Calculated properties

At the HSE06 ΔSCF on r²SCAN+rVV10 geometries level, a surface Hf atom (bonded to 6 O, and to N of the adsorbate; 1.5 Å below the adsorbate-free surface's top heavy atom) beside the adsorbed product of the step O-H* + Ta(NMe2)5 → O-Ta(NMe2)4* + HNMe2 on amorphous HfO2 with 6.7 OH per nm² (coverage 0.84 per nm²) (remark: its lab check passed, but had no case like this; one small patch, and a learned potential made the glass; the product may have lower forms; less sure for a transition metal in a compound) shows a Hf 4f7/2 relative binding energy (substrate line set to zero) of 0.56 eV.